With SOGGA, we obtain for a Cl6In2Zr(001) slab in C2/m (slab thickness = 22.9 Å) an ionization potential of 6.56 eV.

With PBEsol, we obtain for the (110) surface of half-Heusler TiRhSb in F-43m (10.7 Å film) an ionization potential of 4.29 eV.

Calculations on an AlNaSe2(110) slab in I-42d (slab thickness = 11.7 Å) with r²SCAN yield an ionization potential of 5.81 eV.

With HSE06, we obtain for the (11-20) surface of AgCuF6 in R-3 (5.2 Å film) an ionization potential of 10.73 eV.

Calculations on the (11-20) surface of KTe in P63/mmc (11.1 Å film) with N12 yield an ionization potential of 3.32 eV.

Calculations on an ordered MgSe0.25Te0.75(11-20) slab in R3m (slab thickness = 8.9 Å) with PBEsol+D3(BJ) yield an ionization potential of 5.88 eV.

Calculations on a BaBiBrCa(10-11) slab in R-3m (slab thickness = 13.5 Å) with r2SCAN+rVV10 yield an ionization potential of 3.73 eV.

Calculations on a neutral P vacancy defect in a sheet of F2O6P2Zr (supercell of 33 atoms) with HSE06 yield an ionization potential of 7.54 eV.

Calculations on an alpha-uranyl oxide(10-10) slab in P-3m1 (slab thickness = 9.8 Å) with N12-SX yield an ionization potential of 8.29 eV.

Calculations on the (010) surface of monoclinic Cu2SiS3 in Cc (5.5 Å film) with HSE06 yield an ionization potential of 6.05 eV.

With HSE06, we obtain for a (001)-cut slab of Mg2O3Zn (approximately 13 Å thick, {100} in cubic notation, with mercury replacing the outermost zinc) an ionization potential of 3.39 eV.

With HSEsol, we obtain for a Ba2HgSb2(100) slab in Cmc21 (slab thickness = 9.7 Å) an ionization potential of 4.03 eV.

Calculations on the (010) surface of CaHOF in Pmn21 (11.1 Å film) with rVV10 yield an ionization potential of 6.80 eV.

Calculations on an ordered PbS0.2Te0.8(010) slab in C2/m (slab thickness = 6.7 Å) with r2SCAN+rVV10 yield an ionization potential of 4.48 eV.

With r²SCAN, we obtain for a CdO3Zn2(100) slab in I-4m2 (slab thickness = 5.0 Å) an ionization potential of 5.63 eV.

Calculations on a (110)-cut slab of AsSn3Te2 (about 12 Å thick, orientation given in the ordered crystal's axes, with hafnium in place of the outermost tin) with HSE12s yield an ionization potential of 3.89 eV.

Calculations on a Ba2CdP2(100) slab in Cmc21 (slab thickness = 8.9 Å) with HSE06 yield an ionization potential of 3.53 eV.

Calculations on a F6GaLiTl2(11-20) slab in P-3m1 (slab thickness = 8.8 Å) with HSEsol yield an ionization potential of 8.21 eV.

Calculations on an Al5AsNP3(100) slab in Imm2 (slab thickness = 7.5 Å) with HSE12s yield an ionization potential of 5.69 eV.

Calculations on an As3B2In2Sb(010) slab in Cm (slab thickness = 9.3 Å) with HSEsol (remark: doubtful: this k-mesh is coarse for a metal) yield an ionization potential of 4.94 eV.

Calculations on a Cd3Hg2SeTe4(100) slab in Imm2 (slab thickness = 6.8 Å) with vdW-DF3-opt2 yield an ionization potential of 5.26 eV.

Calculations on a two-dimensional structure of Al2Mg2S3Te2 in P-3m1 (2-layer stack) with sX-LDA yield an ionization potential of 5.84 eV.

Calculations on a two-dimensional structure of zirconium triselenide (ZrSe3) in P21/m (1 ML) with rev-vdW-DF2 yield an ionization potential of 5.44 eV.

Calculations on a BeHg3S4(100) slab in I-42m (slab thickness = 5.6 Å) with r2SCAN+D3(BJ) yield an ionization potential of 6.30 eV.

Calculations on a sheet of PbAt2 in R-3m (3 layers) with rVV10 yield an ionization potential of 5.77 eV.

Calculations on the (001) surface of SrZrO3 in C2/c (11.1 Å film) with HSE06 yield an ionization potential of 6.17 eV.

With LDA, we obtain for a chalcopyrite BCuSe2(110) slab (slab thickness = 7.4 Å) an ionization potential of 5.33 eV.

Calculations on a two-dimensional structure of nickel dioxide (NiO2) with HSE06 yield an ionization potential of 9.84 eV.

With PBEsol, we obtain for the (010) surface of P4N6O in Pnnm (10.3 Å film) an ionization potential of 6.62 eV.

With rVV10, we obtain for a sheet of Hf2SSe3 in Pmn21 (2 layers) (remark: doubtful) an ionization potential of 5.71 eV.

With TM, we obtain for a neutral Cu vacancy in a sheet of CuSO4 (24-atom cell) an ionization potential of 7.73 eV.

With BLYP+U, we obtain for the (100) surface of bismuth orthovanadate (BiVO4) in C2 (slab thickness = 12.6 Å) an ionization potential of 7.52 eV.